HSE12 run on orthorhombic barium germanate, (100) slab, d_slab = 9.1 Å finished: IP = 6.72 eV
HSE06 run on In2Ga2SnO8 (space group C2/m), neutral O vacancy (next to 3 Ga and 1 In), 39-atom cell, from the pure elements (remark: doubtful: the cell isn't fully relaxed) finished: formation energy = 3.59 eV